## 4H-silicon carbide [P6₃mc, No. 186], Sc atom occupying a Si lattice site neighboring a vacant C site, 4H polytype, charge -2, spin 1/2, on the hexagonal site of C and the quasi-cubic site of Si, about Cs symmetry, nucleus: Sc with 4 C at 2.18 to 2.95 Å, part of the defect and with the most spin
HSE06 results
remark: transition-metal guests' couplings missed their lab check
isotropic ⁴⁵Sc hyperfine coupling a: 18.0 MHz
axial ⁴⁵Sc hyperfine coupling b (A∥ = a + 2b): 28.1 MHz